First-principles data

According to r2SCAN+D3(BJ), ZrSn2S3Se3 [#146] has a mean atomic volume of 24.9 Å^3/atom.
At the SevenNet-0 (machine-learned potential) level, Co2Ni3Ru3 [#71] shows a shear modulus (VRH average) of 52.22 GPa, an E_VRH of 146.4 GPa, a highest phonon frequency at q = 0 for the cell used in the calculation of 237.0 cm-1, an energy of mixing ΔE_mix (reference states: CoNi3 and CoRu3, both in space group P4/mmm) of 1.782 meV atom⁻¹, a ν_H of 0.402 and a longitudinal sound velocity v_l (polycrystalline) of 5.540 km/s.
According to LAK, VW2C2N [Amm2] has a mean density of states in a window of roughly ±0.2 eV centred on E_F of 0.092 states/eV per atom.
At the hybrid DFT (HSE06) level, Cd3HgTl4Cl4 [#121] (+2.4% equibiaxial strain in (001)) shows a mean atomic volume of 32.5 Å^3/atom.